Within r2SCAN+rVV10, PH3 adsorbed on GaN(0001), with three Cl for every four top Ga atoms (coverage 0.95 per nm², reacted: its P on 1 Ga, Cl came loose from the slab, and in the surface 6 Ga-Cl bonds opened and 2 Ga-Cl bonds formed) (remark: not checked against measurements; the slab has an unscreened polarization field; other products may be lower) is found to have a ΔE_ads, reactive, from the gas phase (exothermic < 0) of -0.59 eV. SOCl2 adsorbed on bare monoclinic HfO2(-111) (coverage 0.76 per nm², reacted: split into SOCl (on Hf and O) and Cl (on Hf), 1 S-Cl bond opened) was studied in ωB97M-V//r2SCAN+rVV10 (remark: not checked against measurements; other products may be lower), where its ΔE_ads, reactive, from the gas phase (exothermic < 0) equals -3.37 eV.